Calculated properties

compound  system  method  remark  result
the gas-phase reaction La(OAc)3 → La(OAc)2 + OAc  -  a collision-limit estimate on ωB97M-V//PBE0-D3(BJ)  not checked against measurements; the functionals disagree widely  log10 of an upper bound on the high-pressure rate constant in s⁻¹ (200 °C) -46.6; log10 of an upper bound on the high-pressure rate constant in s⁻¹ (300 °C) -35.1; log10 of an upper bound on the high-pressure rate constant in s⁻¹ (400 °C) -27.0
InN(11-20) surface without adsorbates  reaction Ge (adatom) + In (top layer) → Ge (top layer) + In (adatom) (an adatom's exchange into the top layer), 1.40 nm² supercell  RPBE//r2SCAN+rVV10  not checked against measurements  activation barrier 0.64 eV; reverse barrier (from an intermediate) 1.97 eV
H–Ge(100)(2×1) with one Ge–H bond per dimer atom  surface Ge atom (bonded to 3 Ge, and to Hf of the adsorbate; 0.2 Å above the adsorbate-free surface's top heavy atom) beside the adsorbed product of the step Ge-H* + Hf(NEtMe)4 → Ge-Hf(NEtMe)3* + HNEtMe, coverage = 0.78/nm2  HSE06 ΔSCF on r2SCAN+rVV10 geometries  its lab check passed, but had no case like this; a 3p hole stands in for the 3d one; the product may have lower forms  core-level Ge 3d5/2 binding energy (from the vacuum level of the adsorbate-free surface, calibrated to one measured line) 33.37 eV; core-level Ge 3d5/2 binding-energy shift (relative to the substrate's own line) -0.34 eV
non-crystalline Si3N4 with 4.3 surface NH2 and 4.3 surface NH per square nanometer  reaction [C4H7O2]* + HfCp(NMe2)3 → NMe2* + [C4H7O2]Hf(C5H5)(NMe2)2 (HfCp(NMe2)3 = (cyclopentadienyl)tris(dimethylamido)hafnium) at a full inhibitor layer of butanoic acid (bound by nPrCOOH + NH2* → C4H7O2* + NH3; 4.3 per nm²), 1.16 nm² supercell, gas pressure 10 Pa  transition-state theory on optB88-vdW//r2SCAN+rVV10  not checked against measurements; from a constrained structure, not a true saddle; its edge-sharing tetrahedra may be unusually reactive; one patch of a glass that a learned potential made; the final products' energy is unknown; the slab has a lower form; with estimated vibrations  log10 of the net rate per site in s⁻¹, ignoring competing reactions (150 °C) -73.3; log10 of the net rate per site in s⁻¹, ignoring competing reactions (250 °C) -60.1; log10 of the net rate per site in s⁻¹, ignoring competing reactions (350 °C) -51.1
Mn-doped (11-23)[1-100] symmetric tilt GB in hcp Ru  one segregated atom for every 0.83 nm² of boundary  r2SCAN  not checked against measurements; the host has moments that may be an artifact  free-surface segregation energy from a substitutional site in bulk Ru (negative if bound) (solute at its most stable site on either fracture surface) -1.18 eV
uncovered monoclinic ZrO2 (001)  etch step *Zr + *OH + HF(g) → *Zr-F + H2O(g) (HF turning OH into H2O; once the site has reacted with 1 HF), 1.07 nm² supercell  RPBE//r2SCAN+rVV10  not checked against measurements; a barrierless path may exist; a better way to the gas may need less; a lower path may exist; the surface is metastable, as it has a lower form  overall barrier (largest rise from any state to a later one, desorption included) 0.98 eV
bimolecular surface reaction of Al(CH3)2 and MoO2Cl2 adsorbates to Al(CH3)2Cl and MoO2Cl adsorbates on the (321) face of molybdenum  -  harmonic transition-state theory on rev-vdW-DF2  this method missed its lab check on barriers; the barrier may be too low, as DFT didn't follow the whole path; a much lower path may exist  log10 of the forward rate constant in s⁻¹ (200 °C, per site at unit coverages) -8.4; log10 of the forward rate constant in s⁻¹ (300 °C, per site at unit coverages) -4.7; log10 of the forward rate constant in s⁻¹ (400 °C, per site at unit coverages) -2.1; log10 of the backward rate constant in s⁻¹ (300 °C, per site at unit coverages) -3.8
SiO2/Si(001) interface  O atom (bonded to 2 Si at 1.58 to 1.81 Å with an angle of 139°; 0.0 Å from the defect's centre; 4.0 Å into the amorphous SiO2 from the interface) at an O dangling bond (backed by one Si) (charge -1; 4.0 Å into the amorphous SiO2 from the interface) in a stack  r2SCAN ΔSCF on HSE06 geometries  atoms' shifts narrowly missed their lab check; one small model of the interface  core-level O 1s binding-energy shift (relative to the mean line inside the amorphous SiO2 without the defect) -2.62 eV